{"compound": "Ga₂ZnSr₈", "space_group": "C2/m", "method": "r2SCAN", "nearest neighbours (Sr–Ga) [Å]": 3.22, "nearest neighbours (Sr–Zn) [Å]": 3.42}
{"compound": "Fr2KBiF6", "space_group": "Fm-3m", "method": "r2SCAN", "distance to the next valence band [eV]": 1.98}
{"compound": "C₂₆H₃₈CuN₄O₈", "space_group": "P1", "method": "r²SCAN+rVV10", "energy of formation [eV/atom]": -0.30}
{"compound": "Be₂SrRb₂H₈", "space_group": "R3̄m", "method": "r²SCAN+rVV10", "energy of formation [eV/atom]": -0.43}
{"compound": "AuAsO₄", "space_group": "I4̄", "method": "r2SCAN", "gap slope with pressure [meV/GPa]": 24.9, "theoretical gap slope with log volume [eV]": -1.37, "theoretical least direct gap slope with log volume [eV]": -1.97, "hydrostatic bulk modulus [GPa]": 55.0}
{"compound": "Ti3Cu4In2", "space_group": "P-3m1", "method": "r2SCAN", "mean interband ε2 from 800 to 2500 nm": 27}
{"compound": "palladium(II) disulfate", "space_group": "P2₁/c", "method": "r2SCAN", "hole mass (at 2° from a) [m_e]": 3.6, "hole mass (along b) [m_e]": 6.9, "hole mass (at 2° from the normal to the ab plane) [m_e]": 30}
{"compound": "Hf(HPO3)2", "space_group": "P-3m1", "method": "r²SCAN+rVV10", "quadrupole coupling size (H) [MHz]": 0.120, "highest NQR line (H) [MHz]": 0.090, "field gradient Vzz (P) [×10²¹ V/m²]": -3.12, "field gradient's asymmetry (P)": 0.00, "field gradient Vzz (O) [×10²¹ V/m²]": 8.93, "field gradient's asymmetry (O)": 0.07}